Experimentally, unstrained Mn3O4 (body-centred tetragonal, I41/amd) has a saturation moment per atom of 0.264 μB (0 K). orthorhombic Mn3O4 [No. 43] (uniaxial [001] strain of -2.4%) was studied in PBE+U, where its total magnetic moment per atom equals 0.00 Bohr magnetons per atom.